Ba2CdCl6 in P21/c by HSE06 hybrid DFT → calculated minimum vertical gap between the valence and conduction bands 5.68 eV, calculated band gap including spin-orbit coupling 5.67 eV
Sr2MgAu3Zn4 in P-4m2 by r2SCAN meta-GGA → strontium electric field gradient (Vzz) 3.25 ×10²¹ V/m², Sr-site field-gradient asymmetry parameter 0.37, magnitude of the Sr quadrupole coupling constant 24.0 MHz, highest pure quadrupole resonance frequency of strontium 3.95 MHz, magnesium electric field gradient (Vzz) -0.48 ×10²¹ V/m², Mg-site field-gradient asymmetry parameter 0.00
Y2NiPtC in P4/mmm by r2SCAN meta-GGA → absorption cross section per unit volume of a small sphere in water from 400 to 700 nm 20 μm²/μm³, absorption cross section per unit volume of a small sphere in water from 700 to 1350 nm 6.5 μm²/μm³
Fr2Sb3 in Fmmm by r²SCAN+rVV10 → effective hole mass parallel to b 0.32 m_e, hole effective mass along c 0.76 m_e, m*h,a 1.2 m_e